DFT results

Compound  Case  Functional  Shortest N-W contact [Å]  Bader charge qB of the N impurity [e]  Expansion normal to the boundary relative to the clean boundary [Å]
N at the Σ3 (111)[1-10] symmetric tilt grain boundary in bcc W  interstitial, 5.75 solute atoms per nm²  r²SCAN  2.10  -1.60  0.03